Relaxed structures from a DFT study of Tc on Si's site in SiO2 (P3221)

They can include metastable forms and reference structures, such as a clean host or a free molecule. Learned potentials proposed many of the starting structures, and made any amorphous part.

A periodic cell (O96Si47Tc, charge -3, net moment 4 μB), relaxed in HSE06:
144
Lattice="-12.2981 4.2602 0 -2.4596 -12.7805 0 7.3788 4.2602 10.8321" pbc="T T T"
Si -13.446 -6.235 0.002
Si -8.541 2.243 0.035
Si -6.131 -10.572 0.064
Si -8.579 -6.247 0.091
O -2.206 -6.086 0.495
O -4.688 -1.84 0.617
O -12.007 2.592 0.606
O -4.682 -10.28 0.711
O -12.015 -5.975 0.687
O -7.108 -6.023 0.71
O -9.568 -1.789 0.664
O -7.089 2.43 0.702
O -2.191 -10.978 1.137
O -4.64 -6.798 1.123
O -7.134 -2.623 1.118
O -12.066 -2.462 1.1
O -2.188 -2.428 1.077
O -4.637 1.616 1.224
O -9.575 1.811 1.185
O -9.566 -6.658 1.294
Si -1.231 -6.457 1.73
Si -3.628 -10.758 1.826
Si -6.06 -6.525 1.82
Si -8.563 -2.333 1.815
Si -3.63 -2.246 1.758
Si -11.058 2.014 1.79
Si -11.046 -6.471 1.885
Si -6.078 1.949 1.866
O 0.677 -3.632 2.312
O -11.577 -7.889 2.436
O -1.715 -7.845 2.409
O -6.563 -7.888 2.512
O -9.104 -3.7 2.45
O -4.086 -3.619 2.459
O -1.644 0.637 2.491
O -6.604 0.616 2.573
O -1.284 -5.247 2.761
O -8.4 -1.193 2.937
O -3.578 -1.083 2.873
O -3.534 -9.63 2.972
O -5.913 -5.411 2.974
O 1.325 -1.141 2.965
O -5.973 3.136 2.956
O -11.016 -5.401 3.066
Si -7.525 -8.511 3.644
Si -2.571 -8.497 3.601
Si -4.984 -4.271 3.626
Si -0.146 -4.344 3.586
Si -2.627 -0.01 3.603
Si -9.997 4.218 3.614
Si -10.111 -4.172 3.664
Si -7.536 -0.081 3.703
O -1.052 -3.076 4.17
O -11.047 -3.033 4.152
O -3.562 1.15 4.23
O -8.452 -7.371 4.29
O -3.497 -7.394 4.312
O -5.943 -3.171 4.295
O 1.382 1.086 4.302
O -8.472 1.046 4.355
O -1.618 -9.17 4.705
O -8.99 3.572 4.682
O -9.118 -4.866 4.768
O -4.031 -4.886 4.767
O -6.54 -0.698 4.812
O -1.774 -0.663 4.781
O -4.145 3.627 4.805
Tc 1.219 -5.552 5.191
Si -8.563 -6.21 5.418
Si -1.094 -2.023 5.383
Si -3.608 2.238 5.416
Si 1.335 2.255 5.409
Si -3.531 -6.256 5.459
Si -6.009 -2.065 5.474
Si -8.502 2.234 5.455
O -9.125 -1.715 5.821
O 1.145 -3.786 5.948
O -4.519 -1.779 6.03
O -6.972 2.487 5.957
O -2.143 2.469 6.034
O 2.785 2.484 6.047
O -2.114 -6.051 6.145
O -7.094 -5.964 6.055
O 0.251 -1.555 6.095
O -2.099 -2.582 6.548
O -4.627 -6.716 6.559
O -4.574 1.734 6.604
O 0.318 1.833 6.586
O -7.064 6.039 6.601
O -6.876 -2.596 6.718
O 2.931 -2.299 6.751
O 0.414 -6.68 6.86
Si 1.281 -2.521 7.026
Si -8.446 -2.267 7.105
Si -6.076 -6.468 7.198
Si -3.527 -2.289 7.196
Si -6.056 2.006 7.188
Si -1.141 2.019 7.219
Si 3.767 2.013 7.235
Si -1.053 -6.483 7.328
O -9.058 -3.618 7.782
O -4.131 4.924 7.831
O -4.1 -3.634 7.875
O 3.261 0.646 7.884
O -6.598 0.653 7.859
O -1.644 0.653 7.894
O -1.69 -7.857 7.959
O 1.329 -1.164 8.202
O 0.813 -3.485 8.3
O -5.989 3.154 8.323
O 3.905 -5.481 8.364
O -5.982 -5.376 8.382
O -3.463 -1.158 8.353
O -1.128 3.16 8.355
O 3.822 3.155 8.369
O -1.203 -5.331 8.483
Si 2.313 -8.461 8.946
Si 2.227 -0.097 8.899
Si -5.026 -4.254 9.034
Si -7.535 -0.035 8.984
Si -2.571 -0.007 9.032
Si -5.047 4.274 8.988
Si -0.172 4.257 9.053
Si -0.236 -4.247 9.179
O 3.768 -3.223 9.64
O 1.329 1.073 9.608
O 1.396 -7.376 9.705
O -5.946 -3.127 9.717
O -3.54 1.109 9.674
O -5.965 5.404 9.666
O -1.13 5.352 9.745
O -1.25 -3.179 9.862
O 3.156 -0.695 10.105
O -6.56 -0.612 10.147
O -4.091 3.621 10.107
O 5.735 3.669 10.085
O -4.093 -4.901 10.179
O -1.667 -0.614 10.219
O 0.711 3.554 10.206
O 0.604 -4.948 10.385
Si 3.696 -2.057 10.741
Si -3.629 2.25 10.818
Si 1.245 2.151 10.791
Si 6.23 2.311 10.777

A periodic cell (O96Si47Tc, charge -2, net moment 3 μB), relaxed in HSE06:
144
Lattice="-12.2981 4.2602 0 -2.4596 -12.7805 0 7.3788 4.2602 10.8321" pbc="T T T"
Si -5.991 -10.543 0.029
Si -8.56 -6.257 0.023
Si -6.061 -2.009 0.011
Si -8.587 2.341 0.002
O -9.533 -1.734 0.645
O -12.008 2.406 0.614
O -7.116 2.589 0.631
O -4.543 -10.436 0.691
O -7.116 -6.021 0.706
O -2.153 -5.92 0.697
O -4.628 -1.76 0.695
O -4.619 -6.758 1.105
O -9.66 -6.677 1.102
O -12.066 -5.374 1.143
O -4.638 1.829 1.14
O -7.085 -2.505 1.152
O -2.171 -2.508 1.162
O -11.981 -2.429 1.169
O -9.534 1.766 1.183
O -2.071 -11.499 1.426
Si -3.489 -10.96 1.84
Si -6.051 -6.532 1.794
Si -1.139 -6.492 1.81
Si -3.615 -2.289 1.835
Si -8.532 -2.23 1.804
Si -11.003 2.003 1.8
Si -6.094 2.08 1.77
Si -11.057 -6.317 1.883
O -6.549 -7.919 2.441
O -1.699 -7.862 2.408
O -11.607 -7.771 2.375
O -4.101 -3.699 2.449
O -6.599 0.691 2.416
O -9.035 -3.601 2.472
O -11.487 0.623 2.484
O -1.798 0.577 2.561
O -3.47 -9.738 2.943
O -8.444 -1.087 2.94
O 1.324 -1.121 2.932
O -6.027 3.19 2.94
O -5.965 -5.434 2.973
O -1.05 -5.414 3.01
O -3.599 -1.22 3.038
O -10.638 -5.548 3.266
Si -2.58 -8.561 3.55
Si -10.069 4.346 3.498
Si -7.518 -8.487 3.598
Si -5.028 -4.304 3.626
Si -0.126 -4.261 3.634
Si -7.493 0.04 3.591
Si -9.85 -4.243 3.712
Si -2.703 -0.05 3.698
O -3.52 -7.427 4.219
O -8.393 -7.302 4.24
O -10.829 -3.111 4.313
O -5.938 -3.142 4.256
O -1.088 -3.129 4.252
O -3.66 1.074 4.343
O 1.301 1.136 4.291
O -8.396 1.172 4.283
O -9.089 3.702 4.616
O -1.61 -9.101 4.728
O -6.533 -0.638 4.689
O -4.143 3.628 4.743
O -4.124 -4.951 4.794
O 0.799 -4.872 4.805
O -8.821 -4.739 4.858
O -1.806 -0.683 4.884
Si -8.543 2.388 5.337
Si -3.596 -6.347 5.408
Si -8.45 -6.204 5.423
Si -6.061 -2.005 5.399
Si -3.684 2.253 5.438
Si 1.301 2.293 5.4
Si 1.341 -6.244 5.457
Si -1.247 -2.074 5.461
O -7.105 2.806 5.948
O -6.994 -6.071 6.079
O -2.163 -6.059 6.089
O 0.192 -1.793 6.116
O -9.537 -1.699 6.134
O -4.638 -1.747 6.098
O -2.228 2.489 6.081
O 2.755 2.5 6.054
O -4.588 -6.935 6.533
O -7.114 -2.506 6.497
O 2.725 -2.354 6.486
O -7.058 6.096 6.537
O 0.306 -6.772 6.575
O -2.252 -2.687 6.56
O -4.73 1.833 6.584
O 0.279 1.876 6.575
Si -6.222 2.121 7.12
Si -6.021 -6.658 7.22
Si -1.13 -6.507 7.243
Si 1.297 -2.216 7.203
Si 3.783 2.026 7.195
Si -1.177 2.062 7.225
Si -8.506 -2.259 7.261
Si -3.669 -2.317 7.265
O -7.016 0.795 7.487
O 3.199 -7.906 7.832
O 3.291 0.633 7.841
O -4.189 4.747 7.788
O -1.64 -7.87 7.924
O -4.286 -3.626 7.935
O 0.874 -3.601 7.908
O -1.619 0.672 7.884
O -3.395 -1.164 8.342
O 1.363 -1.074 8.338
O -5.883 -5.643 8.421
O -1.001 -5.367 8.375
O 3.889 -5.425 8.422
O -6.103 3.091 8.409
O 3.821 3.127 8.369
O -1.114 3.2 8.37
Si -7.342 -0.017 8.871
Si 2.313 -8.523 9.021
Si -2.549 0.001 9.023
Si 2.365 -0.007 8.998
Si -5.108 4.211 9.003
Si -5.299 -4.258 9.066
Si -0.055 -4.253 9.059
Si -0.153 4.298 9.054
O -6.566 -3.382 9.403
O -5.948 -0.499 9.409
O -6.021 5.37 9.647
O 1.374 -7.403 9.693
O -1.014 -3.149 9.73
O -3.472 1.141 9.673
O 1.463 1.128 9.699
O -1.063 5.448 9.702
O 4.059 -3.261 9.787
O 3.301 -0.725 10.084
O -4.142 3.614 10.144
O 0.909 -4.891 10.184
O -4.281 -4.837 10.227
O -1.575 -0.605 10.151
O 0.771 3.614 10.187
O 5.668 3.588 10.175
Si 3.84 -2.063 10.813
Tc -6.049 -1.979 10.765
Si 6.211 2.226 10.814
Si -3.604 2.254 10.82

A periodic cell (O96Si47Tc, charge -1, net moment 4 μB), relaxed in HSE06:
144
Lattice="-12.2981 4.2602 0 -2.4596 -12.7805 0 7.3788 4.2602 10.8321" pbc="T T T"
Si -6.021 -10.525 0.047
Tc -13.433 -6.189 0.002
Si -6.109 -1.983 0.004
Si -8.456 -6.337 0.099
O -11.596 -6.505 0.542
O -2.181 -6.082 0.476
O -6.953 -6.042 0.611
O -7.1 2.569 0.613
O -4.601 -10.331 0.746
O -9.592 -1.816 0.665
O -4.661 -1.76 0.667
O -11.997 2.564 0.683
O -12.067 -2.573 1.108
O -7.117 -2.524 1.139
O -2.174 -2.426 1.12
O -9.533 1.791 1.117
O -4.652 1.765 1.131
O -4.558 -6.798 1.154
O -9.232 -6.854 1.415
O -2.072 -10.745 1.709
Si -1.238 -6.538 1.707
Si -6.002 -6.541 1.816
Si -8.56 -2.287 1.811
Si -3.616 -2.234 1.801
Si -10.967 2.026 1.8
Si -6.102 2.039 1.766
Si -10.789 -6.729 1.868
Si -3.625 -10.672 1.996
O -1.778 -7.863 2.432
O -11.476 0.614 2.388
O -6.654 0.665 2.399
O -6.539 -7.894 2.504
O -9.07 -3.656 2.476
O -4.083 -3.627 2.456
O -11.292 -8.053 2.642
O -1.704 0.691 2.563
O -1.151 -5.334 2.785
O -10.897 -5.506 2.932
O -8.448 -1.152 2.949
O -5.981 3.131 2.945
O -5.925 -5.407 2.962
O 1.426 -1.158 2.992
O -3.543 -1.13 2.973
O -3.809 -9.51 3.123
Si -0.172 -4.272 3.492
Si -7.505 -8.534 3.627
Si -2.673 -8.483 3.626
Si -10.028 -4.333 3.584
Si -5.026 -4.243 3.611
Si -7.515 -0.003 3.584
Si -2.627 0.001 3.666
Si -9.931 4.211 3.69
O -11.061 -3.247 4.181
O -5.989 -3.109 4.221
O -1.041 -3.093 4.156
O -8.455 -7.412 4.28
O -3.475 -7.272 4.305
O -8.473 1.09 4.277
O 1.439 1.106 4.306
O -3.606 1.072 4.358
O 0.692 -4.984 4.649
O -1.7 -9.168 4.722
O -6.509 -0.602 4.695
O -9.086 -4.905 4.766
O -4.112 -4.815 4.81
O -1.662 -0.632 4.791
O -4.161 3.589 4.809
O -9.111 3.563 4.915
Si 1.222 -6.352 5.303
Si -8.549 -6.275 5.416
Si -6.05 -1.988 5.385
Si -1.102 -2.024 5.363
Si 1.297 2.262 5.411
Si -3.595 -6.187 5.473
Si -8.55 2.173 5.469
Si -3.652 2.219 5.486
O -9.58 -1.885 5.834
O 0.349 -1.798 6.021
O -7.095 -6.031 6.053
O -4.605 -1.822 6.074
O -7.088 2.42 6.082
O -2.2 2.437 6.142
O 2.732 2.545 6.094
O -2.16 -5.947 6.156
O 0.282 -6.781 6.541
O -2.098 -2.564 6.493
O -7.13 -2.424 6.488
O -4.629 -6.755 6.568
O 2.755 -2.61 6.623
O 0.284 1.769 6.569
O -7.101 6.021 6.574
O -4.643 1.742 6.665
Si -8.604 -2.196 7.079
Si -6.082 -6.516 7.212
Si -3.543 -2.364 7.171
Si 1.308 -2.265 7.235
Si 3.756 2.04 7.232
Si -1.136 -6.525 7.255
Si -6.109 1.977 7.282
Si -1.149 1.97 7.271
O -3.922 -3.834 7.713
O -9.053 -3.545 7.835
O -1.668 -7.919 7.862
O 0.731 -3.602 7.907
O 3.252 0.673 7.912
O -4.132 4.882 7.864
O -6.632 0.632 7.977
O -1.593 0.587 7.968
O 3.58 -5.191 8.057
O -5.996 -5.384 8.339
O -3.412 -1.256 8.339
O 1.378 -1.087 8.337
O -1.076 3.115 8.408
O -6.057 3.169 8.368
O 3.871 3.176 8.369
O -0.993 -5.475 8.465
Si -5.006 -4.212 8.869
Si 4.467 -4.17 8.939
Si 2.36 -8.468 9.002
Si 2.277 0.051 9.035
Si -5.059 4.244 9.02
Si -0.152 4.274 9.033
Si -0.109 -4.288 9.094
O -5.82 -2.883 9.133
Si -2.551 -0.117 9.067
O 3.585 -2.889 9.426
O 1.325 1.206 9.631
O -1.077 5.438 9.64
O 1.427 -7.369 9.705
O -3.533 0.999 9.698
O -5.938 5.392 9.72
O -1.08 -3.21 9.782
O -4.197 -4.855 10.126
O -4.121 3.534 10.12
O 5.788 3.661 10.115
O 0.891 -4.869 10.217
O 0.759 3.676 10.225
O 4.96 -4.857 10.26
O -1.664 -0.728 10.272
O 3.145 -0.523 10.271
Si 3.692 -1.969 10.748
Si -3.641 2.162 10.81
Si 6.256 2.298 10.823
Si -1.173 6.58 10.781

A periodic cell (O96Si47Tc, net moment 1 μB), relaxed in HSE06:
144
Lattice="-12.2981 4.2602 0 -2.4596 -12.7805 0 7.3788 4.2602 10.8321" pbc="T T T"
Si -8.514 -6.262 0.009
Si -3.616 -6.253 -0.001
Si -11.004 -2.031 0.008
Si -8.548 2.266 0.002
O -2.161 -6.014 0.644
O -12.013 2.472 0.631
O -7.09 2.51 0.636
O -4.586 -10.305 0.657
O -7.068 -6.002 0.663
O -9.556 -1.766 0.658
O -4.632 -1.783 0.663
O -11.914 -5.665 0.869
O -7.092 -2.504 1.148
O -4.615 1.805 1.148
O -9.525 -6.768 1.161
O -4.614 -6.747 1.166
O -12.002 -2.52 1.172
O -2.175 -2.502 1.167
O -9.549 1.767 1.164
O -2.185 -11.188 1.376
Si -6.066 -6.515 1.816
Si -1.162 -6.538 1.799
Si -3.632 -2.292 1.821
Si -8.535 -2.248 1.809
Si -11.011 1.996 1.799
Si -6.074 2.024 1.789
Si -3.676 -10.816 1.889
Si -10.931 -6.453 1.882
O -6.587 -7.903 2.441
O -1.701 -7.931 2.408
O -11.588 -7.843 2.371
O -6.572 0.638 2.435
O -4.127 -3.684 2.463
O -9.035 -3.626 2.473
O 0.779 -3.642 2.457
O -1.812 0.613 2.502
O 1.34 -1.121 2.934
O -6.018 3.145 2.947
O -3.594 -9.659 3.008
O -6.002 -5.417 2.995
O -1.076 -5.433 2.974
O -3.6 -1.198 3.009
O -8.446 -1.116 2.956
O -10.749 -5.491 3.159
Si -7.531 -8.511 3.599
Si -2.616 -8.523 3.599
Si -5.065 -4.279 3.636
Si -0.147 -4.282 3.612
Si -7.499 0.016 3.6
Si -10.03 4.298 3.55
Si -9.882 -4.25 3.692
Si -2.697 -0.045 3.669
O -8.453 -7.357 4.24
O -3.515 -7.347 4.218
O 1.344 1.156 4.243
O -10.85 -3.131 4.317
O -5.988 -3.122 4.264
O -1.087 -3.147 4.261
O -3.63 1.083 4.33
O -8.419 1.163 4.253
O -6.56 -0.619 4.746
O -4.138 3.628 4.748
O -9.068 3.677 4.681
O -1.678 -9.129 4.762
O -4.159 -4.897 4.821
O 0.794 -4.894 4.769
O -8.895 -4.813 4.836
O -1.72 -0.657 4.794
Si -8.493 -6.258 5.422
Si -3.604 -6.283 5.422
Si 1.324 -6.251 5.45
Si -6.064 -1.995 5.416
Si -1.164 -2.029 5.421
Si -8.528 2.328 5.362
Si -3.653 2.256 5.435
Si 1.287 2.266 5.41
O -7.08 2.677 5.982
O -7.03 -6.114 6.065
O -2.162 -6.018 6.083
O -4.615 -1.768 6.083
O 0.291 -1.761 6.05
O -9.544 -1.707 6.129
O -2.193 2.484 6.071
O 2.738 2.496 6.062
O 2.773 -2.426 6.533
O -4.586 -6.888 6.551
O 0.3 -6.761 6.584
O -7.084 -2.474 6.567
O -2.154 -2.54 6.586
O -4.67 1.819 6.604
O 0.274 1.77 6.561
O -7.082 6.052 6.553
Si -6.037 -6.655 7.204
Si -1.147 -6.509 7.236
Si -3.607 -2.291 7.228
Si 1.321 -2.231 7.198
Si -1.173 2 7.223
Si 3.764 2.015 7.208
Si -6.151 2.087 7.161
Si -8.52 -2.249 7.253
O -6.814 0.708 7.643
O -4.121 -3.689 7.843
O -1.67 -7.883 7.889
O -9.043 -3.64 7.869
O 0.826 -3.617 7.854
O -1.682 0.616 7.868
O 3.266 0.633 7.866
O -4.147 4.769 7.851
O -5.929 -5.556 8.369
O -1.047 -5.381 8.383
O -3.519 -1.188 8.404
O 1.384 -1.116 8.361
O -6.081 3.106 8.409
O -1.084 3.125 8.378
O 3.832 3.135 8.366
O 3.873 -5.434 8.456
Si -7.529 0.077 8.938
Si 2.316 -8.522 9.023
Si -5.07 -4.346 8.966
Si -0.099 -4.245 9.019
Si -2.6 -0.02 9.034
Si 2.323 0.013 9.018
Si -5.099 4.219 9.035
Si -0.153 4.264 9.033
O -6.151 -3.251 9.475
O 1.391 -7.38 9.678
O -1.037 -3.12 9.683
O 3.817 -3.115 9.675
O -3.531 1.121 9.675
O 1.383 1.152 9.659
O -6.009 5.388 9.663
O -1.092 5.404 9.677
O -6.335 -0.388 9.923
O -4.161 -4.871 10.192
O 0.851 -4.869 10.164
O -1.653 -0.627 10.188
O 3.244 -0.613 10.185
O -4.171 3.601 10.196
O 0.779 3.64 10.193
O 5.694 3.62 10.183
Si 1.334 -6.252 10.828
Tc -6.074 -1.997 10.829
Si 6.206 2.239 10.829
Si 1.298 2.256 10.831

A periodic cell (O96Si47Tc, charge +1, net moment 2 μB), relaxed in HSE06:
144
Lattice="-12.2981 4.2602 0 -2.4596 -12.7805 0 7.3788 4.2602 10.8321" pbc="T T T"
Si -8.484 -6.269 0.003
Tc -13.434 -6.225 0
Si -3.639 -6.224 0.005
Si -11.004 -2.031 0.01
Si -1.169 -2.01 0
Si -8.536 2.238 0.007
O -4.603 -10.288 0.635
O -7.038 -6.006 0.646
O -2.163 -6.039 0.616
O -4.629 -1.78 0.646
O -12.009 2.504 0.638
O -7.085 2.489 0.646
O -11.808 -5.876 0.68
O -9.559 -1.774 0.662
O -7.089 -2.501 1.148
O -9.455 -6.806 1.191
O -4.602 -6.749 1.183
O -12.015 -2.544 1.159
O -2.172 -2.496 1.166
O -9.553 1.758 1.159
O -4.61 1.786 1.152
O -2.2 -11.07 1.325
Si -6.06 -6.514 1.825
Si -1.172 -6.539 1.79
Si -8.532 -2.253 1.81
Si -3.633 -2.281 1.809
Si -11.013 1.992 1.798
Si -6.069 2.004 1.802
Si -3.731 -10.771 1.891
Si -10.863 -6.534 1.888
O -11.571 -7.877 2.391
O -6.584 -7.901 2.45
O -1.7 -7.941 2.405
O 0.761 -3.644 2.441
O -4.135 -3.666 2.459
O -9.035 -3.635 2.467
O -6.57 0.622 2.45
O -1.77 0.621 2.484
O 1.353 -1.132 2.943
O -3.61 -9.635 3.007
O -6.005 -5.408 2.995
O -1.092 -5.43 2.957
O -3.588 -1.175 2.987
O -8.449 -1.13 2.964
O -6.007 3.131 2.952
O -10.824 -5.447 3.057
Si -7.527 -8.519 3.605
Si -2.619 -8.508 3.611
Si -5.07 -4.263 3.631
Si -0.16 -4.282 3.603
Si -7.509 0.006 3.609
Si -10.017 4.269 3.586
Si -9.919 -4.249 3.662
Si -2.675 -0.038 3.653
O -8.47 -7.375 4.237
O -3.516 -7.333 4.224
O -8.441 1.153 4.248
O 1.359 1.155 4.231
O -10.886 -3.136 4.291
O -6.001 -3.114 4.266
O -1.092 -3.147 4.261
O -3.599 1.103 4.304
O -9.059 3.659 4.721
O -1.686 -9.141 4.759
O -8.97 -4.855 4.811
O -4.154 -4.874 4.813
O 0.786 -4.899 4.753
O -6.58 -0.613 4.774
O -1.693 -0.646 4.772
O -4.14 3.629 4.764
Si -8.518 -6.276 5.419
Si -3.606 -6.258 5.42
Si 1.308 -6.259 5.43
Si -6.067 -1.993 5.421
Si -1.144 -2.018 5.41
Si -8.529 2.292 5.384
Si -3.638 2.254 5.434
Si 1.289 2.258 5.41
O 0.314 -1.759 6.037
O -7.076 2.59 6.013
O -7.057 -6.094 6.06
O -2.16 -6.008 6.076
O -4.613 -1.766 6.08
O -9.545 -1.731 6.095
O -2.18 2.48 6.072
O 2.743 2.491 6.054
O -4.597 -6.838 6.556
O 0.299 -6.76 6.58
O -7.075 -2.474 6.589
O -2.134 -2.499 6.59
O 2.779 -2.462 6.56
O 0.28 1.75 6.559
O -4.645 1.788 6.603
O -7.088 6.022 6.559
Si -6.053 -6.619 7.197
Si -1.152 -6.515 7.229
Si -8.533 -2.261 7.228
Si -3.591 -2.271 7.217
Si 1.318 -2.24 7.204
Si -1.165 1.988 7.226
Si 3.758 2.001 7.209
Si -6.113 2.06 7.188
O -4.087 -3.682 7.834
O 0.808 -3.628 7.845
O -6.709 0.672 7.763
O -1.678 -7.892 7.872
O -9.038 -3.641 7.873
O -1.682 0.605 7.877
O 3.248 0.624 7.866
O -4.132 4.806 7.867
O -5.953 -5.494 8.356
O -1.065 -5.392 8.384
O 3.849 -5.43 8.434
O -3.543 -1.184 8.415
O 1.378 -1.13 8.372
O -6.055 3.117 8.4
O -1.078 3.11 8.382
O 3.835 3.125 8.364
Si -5.002 -4.366 8.95
Si -7.625 0.103 8.94
Si 2.311 -8.529 9.02
Si -0.117 -4.253 9.009
Si -2.601 -0.024 9.041
Si 2.301 0.019 9.022
Si -5.085 4.234 9.039
Si -0.15 4.257 9.025
O -6.031 -3.197 9.524
O 3.747 -3.064 9.641
O 1.358 1.161 9.648
O 1.385 -7.383 9.667
O -1.048 -3.12 9.673
O -3.548 1.103 9.687
O -5.998 5.396 9.671
O -1.095 5.399 9.664
O -6.576 -0.391 10.14
O -4.137 -4.884 10.196
O 0.828 -4.873 10.161
O -1.676 -0.643 10.209
O 3.22 -0.581 10.208
O -4.163 3.601 10.198
O 5.703 3.633 10.182
O 0.78 3.651 10.195
Si 1.307 -6.258 10.814
Si 1.295 2.262 10.825

A periodic cell (O96Si47Tc, charge +1, net moment 2 μB), relaxed in HSE06:
144
Lattice="-12.2981 4.2602 0 -2.4596 -12.7805 0 7.3788 4.2602 10.8321" pbc="T T T"
Si -8.483 -6.267 0.003
Tc -13.433 -6.223 0.001
Si -3.639 -6.222 0.006
Si -11.004 -2.029 0.01
Si -1.168 -2.009 0.002
Si -8.536 2.24 0.008
O -4.602 -10.285 0.636
O -7.038 -6.004 0.647
O -2.162 -6.036 0.617
O -4.628 -1.779 0.646
O -12.009 2.506 0.639
O -7.084 2.491 0.646
O -11.807 -5.873 0.681
O -9.558 -1.771 0.663
O -7.088 -2.499 1.149
O -9.454 -6.805 1.191
O -4.601 -6.747 1.184
O -12.014 -2.542 1.159
O -2.171 -2.495 1.167
O -9.553 1.761 1.16
O -4.609 1.788 1.152
O -2.199 -11.069 1.325
Si -6.059 -6.512 1.826
Si -1.171 -6.537 1.79
Si -8.531 -2.251 1.81
Si -3.632 -2.28 1.81
Si -11.012 1.994 1.799
Si -6.068 2.006 1.802
Si -3.731 -10.77 1.891
Si -10.863 -6.532 1.889
O -11.57 -7.876 2.392
O -1.699 -7.939 2.405
O 0.763 -3.643 2.442
O -6.583 -7.899 2.451
O -4.135 -3.664 2.46
O -9.034 -3.634 2.468
O -6.569 0.624 2.451
O -1.77 0.623 2.484
O 1.353 -1.13 2.944
O -3.608 -9.633 3.008
O -6.005 -5.407 2.996
O -1.091 -5.429 2.958
O -3.587 -1.174 2.988
O -8.448 -1.128 2.965
O -6.006 3.133 2.952
O -10.823 -5.446 3.057
Si -7.526 -8.518 3.605
Si -2.618 -8.506 3.611
Si -5.07 -4.262 3.632
Si -0.159 -4.281 3.603
Si -7.508 0.008 3.61
Si -10.016 4.271 3.587
Si -9.918 -4.248 3.662
Si -2.674 -0.036 3.654
O -8.469 -7.374 4.238
O -3.515 -7.331 4.224
O -8.44 1.155 4.249
O 1.36 1.157 4.231
O -10.886 -3.135 4.292
O -6 -3.112 4.267
O -1.091 -3.145 4.262
O -3.598 1.104 4.305
O -9.058 3.661 4.722
O -1.686 -9.139 4.76
O -8.969 -4.853 4.811
O -4.153 -4.872 4.814
O 0.787 -4.897 4.754
O -6.579 -0.611 4.775
O -1.692 -0.645 4.772
O -4.139 3.63 4.765
Si -8.517 -6.274 5.419
Si -3.605 -6.256 5.421
Si 1.309 -6.257 5.431
Si -6.066 -1.99 5.422
Si -1.143 -2.016 5.411
Si -8.528 2.294 5.385
Si -3.637 2.256 5.435
Si 1.29 2.26 5.411
O 0.316 -1.757 6.037
O -7.075 2.592 6.014
O -7.056 -6.092 6.061
O -2.159 -6.007 6.076
O -4.612 -1.764 6.081
O -9.544 -1.731 6.095
O -2.179 2.481 6.073
O 2.744 2.493 6.055
O -4.596 -6.837 6.556
O 0.3 -6.758 6.581
O -7.073 -2.471 6.59
O -2.133 -2.497 6.591
O 2.78 -2.46 6.561
O -4.644 1.79 6.604
O 0.281 1.752 6.559
O -7.087 6.024 6.56
Si -6.052 -6.617 7.198
Si -1.151 -6.513 7.229
Si -8.532 -2.259 7.229
Si -3.59 -2.269 7.218
Si 1.32 -2.238 7.205
Si -1.164 1.99 7.227
Si 3.759 2.003 7.21
Si -6.112 2.062 7.188
O -4.086 -3.68 7.834
O 0.81 -3.626 7.846
O -6.709 0.674 7.764
O -1.677 -7.889 7.873
O -9.036 -3.639 7.874
O -1.68 0.607 7.878
O 3.249 0.627 7.866
O -4.131 4.808 7.868
O -5.952 -5.492 8.357
O -1.064 -5.389 8.384
O 3.849 -5.427 8.434
O -3.541 -1.182 8.416
O 1.38 -1.128 8.373
O -6.054 3.12 8.401
O -1.077 3.112 8.382
O 3.836 3.127 8.365
Si -7.625 0.106 8.941
Si 2.313 -8.527 9.02
Si -5.001 -4.364 8.95
Si -0.116 -4.251 9.009
Si -2.6 -0.022 9.041
Si 2.302 0.021 9.022
Si -5.084 4.236 9.04
Si -0.149 4.259 9.026
O -6.03 -3.195 9.525
O 3.748 -3.062 9.642
O 1.358 1.163 9.648
O 1.386 -7.381 9.667
O -1.047 -3.117 9.673
O -3.547 1.106 9.687
O -5.997 5.398 9.672
O -1.094 5.401 9.665
O -6.576 -0.389 10.14
O -4.136 -4.882 10.196
O 0.828 -4.871 10.162
O -1.675 -0.641 10.21
O 3.221 -0.579 10.209
O -4.162 3.603 10.199
O 5.704 3.635 10.184
O 0.781 3.653 10.195
Si 1.308 -6.256 10.815
Si 1.296 2.264 10.826
